compound; symmetry; method; remark; formation energy [eV/atom]; expt.
galena (PbS); Fm-3m; DFT-r2SCAN; -; -0.70; formation enthalpy -100 kJ/mol (298 K)
Sn8CuCo; C222; SevenNet-l3i5 (machine-learned potential); -; -0.04; -
ZnSn4Se5; I4/mmm; PET-OMAD-S (machine-learned potential); -; -0.41; -
ZrNbMoN3; P21/m; DFT-PBEsol; -; -1.27; -
3R-CuScO2; -; LAK; doubtful: it includes the strain energy of another functional's geometry; -2.71; -
Ce2Li3Ag; R-3m; MACE-MPA-0 (machine-learned potential); -; 0.09; -
RhCo; P-6m2; DFT-r2SCAN; doubtful: it includes the strain energy of another functional's geometry; 0.04; -
Sn4SSe7; P3m1; DFT-r2SCAN; doubtful: it includes the strain energy of another functional's geometry; -0.13; -
Zr2CS MAX phase; -; DFT (LDA); doubtful: it includes the strain energy of another functional's geometry; -1.54; -
Rb3As5O9; P31m; DFT-PBE; -; -1.45; -
Sn2SiC; P-6m2; PET-OMAD-S (machine-learned potential); doubtful: it includes the strain energy of another functional's geometry; 1.87; -
TiHfSSe3; P3m1; DFT-PBE; doubtful: it includes the strain energy of another functional's geometry; -1.27; -